Computed values

Q: What does a dielectric-dependent hybrid + SOC give for the junction between SrZrO3 and KTaO3, strained to KNbO3 (001)?
A: The valence-band edge of SrZrO3 above that of KTaO3 is -0.243 eV, the calculated band gap of SrZrO3 is 5.90 eV and the calculated band gap of KTaO3 is 3.76 eV.

Task: estimate the HSE06 + SOC result for the junction between In0.3125Al0.3125Ga0.375N and AlGaN (50% Al), strained to GaN (0001) (remark: this method failed a lab check: barrier for holes).
Answer: valence-band edge of In0.3125Al0.3125Ga0.375N above that of Al0.5Ga0.5N 0.356 eV

Task: estimate the a dielectric-dependent hybrid + SOC result for SrHfO3/Ba0.5Pb0.5HfO3 on BaSnO3(001).
Answer: valence-band edge of SrHfO3 above that of Ba0.5Pb0.5HfO3 -0.754 eV, calculated band gap of SrHfO3 6.39 eV and calculated band gap of Ba0.5Pb0.5HfO3 4.76 eV

Task: estimate the a dielectric-dependent hybrid + SOC result for the junction between β-Al0.75In0.5Ga0.75O3 and β-Al1.25In0.5Ga0.25O3, strained to β-Ga2O3 (010) (remark: this method failed a lab check: barrier for holes).
Answer: valence-band edge of β-Al0.75In0.5Ga0.75O3 above that of β-Al1.25In0.5Ga0.25O3 0.182 eV

Task: estimate the a dielectric-dependent hybrid + SOC result for the junction between PbSnO3 and YGa0.25In0.75O3, strained to PbSnO3 (001).
Answer: valence-band edge of PbSnO3 above that of YGa0.25In0.75O3 0.603 eV, calculated band gap of PbSnO3 3.00 eV and calculated band gap of YGa0.25In0.75O3 4.80 eV

Q: What does a dielectric-dependent hybrid + SOC give for LaGa0.75Sc0.25O3/K0.5Ag0.5Nb0.75Sb0.25O3 on K0.5Ag0.5Nb0.75Sb0.25O3(001)?
A: The valence-band edge of LaGa0.75Sc0.25O3 above that of K0.5Ag0.5Nb0.75Sb0.25O3 is -0.145 eV, the calculated band gap of LaGa0.75Sc0.25O3 is 6.41 eV and the calculated band gap of K0.5Ag0.5Nb0.75Sb0.25O3 is 2.97 eV.

Task: estimate the a dielectric-dependent hybrid + SOC result for the junction between KNbO3 and CaSnO3, strained to SrTiO3 (001).
Answer: valence-band edge of KNbO3 above that of CaSnO3 0.681 eV, calculated band gap of KNbO3 2.98 eV and calculated band gap of CaSnO3 5.19 eV

Q: What does HSE06 + SOC give for the junction between InAlN (12.5% In) and GaN, strained to Al0.0625Ga0.9375N (0001) (remark: this method failed a lab check: barrier for holes)?
A: The valence-band edge of In0.125Al0.875N above that of GaN is -0.472 eV.